Computed values

Crystal  Theory  Specific resistance [fΩ m²]
Cu Σ3(111) grain boundary with C at interstitial site 3 (2-fold supercell)  r2SCAN (CP2K, on a learned potential's structure, transmission mesh ang: 130)  0.612
Cu Σ13(320) GB with co-segregated C (interstitial site 1 and the loose substitutional site) and O (interstitial site 3)  r2SCAN (CP2K, on a learned potential's structure)  1.684
Σ5(310) grain boundary in Mo with O at interstitial site 1, C at interstitial site 3 and substitutional C at the tight site  LDA (CP2K, on a learned potential's structure, mesh ang: 28, transmission mesh ang: 130)  2.344
O-decorated (20-21) grain boundary of Ru (interstitial site no. 3)  r2SCAN (CP2K, on a learned potential's structure, f shell: True, mesh ang: 28, transmission mesh ang: 130)  0.575